DFT results

Calculations on the rhombohedral Ni1 S6 Ti3 (0001) surface (R-3) (Ni termination above 3 S) with r2SCAN yield a work function Φ of 4.34 eV.
Calculations on S_F in rhombohedral As1 F6 Li1 (R-3) (growth conditions giving the lowest defect formation energy) with r2SCAN with HSE06 band edges (remark: further charges may be stable) yield a formation energy in the +3 charge state with the Fermi level at the valence band maximum of -6.44 eV, a formation energy in the +2 charge state with the Fermi level at the valence band maximum of -3.93 eV, a formation energy in the +1 charge state with the Fermi level at the valence band maximum of -1.07 eV, a formation energy in the 0 charge state with the Fermi level at the valence band maximum of 2.62 eV and a formation energy in the -1 charge state with the Fermi level at the valence band maximum of 8.69 eV.